Calculations on MoCr4Zn (F-43m) with PET-OMat-S (machine-learned potential) yield a Hill shear modulus of 95.13 GPa, an E_VRH of 248.5 GPa, an elastic tensor component C11 of 327.2 GPa, an elastic tensor component C12 of 157.0 GPa, an elastic tensor component C44 of 102.5 GPa and a ν (Hill average) of 0.306.
With AM05, we obtain for Fe3PtPd4 (Pmmm) (lattice fixed to that of Fe3PtNi4) a magnetic moment of 1.24 μ_B/atom.